Computed values

We ran r2SCAN on an unsupported (100) film with a thickness of 0.8 nm, made of CuAl$_2$ (copper dialuminide) (space group I4/mcm, tetragonal) (atomic layers: 8, termination: Al on both faces, as-cut spacing to next Al layer: 1.09 Å, adsorbate: ordered O on top face, coverage: 3.5 atoms/nm²) (remark: not checked against measurements; partly reconstructed from the ideal cut) and found that its energy of adsorption per oxygen atom from 1/2 O$_2$, negative when bound, neglecting zero-point vibrations is -4.39 eV.